Calculations on IrPtCoAl$_3$ (space group P4mm, #99) (uniaxial [100] strain of +0.8%) with DFT (LDA) yield a density of states within about 0.2 eV of the Fermi energy of 0.406 states/eV per atom.
Calculations on AgPt$_2$YO$_4$ (space group Immm, #71) (constrained to the AgPt$_2$BiO$_4$ lattice) with DFT-PBEsol yield a density of states within about 0.2 eV of the Fermi energy of 0.804 states/eV per atom.